DFT-r2SCAN run on ZnSnF4 (space group #15) finished: atomic volume = 14.1 Å³ per atom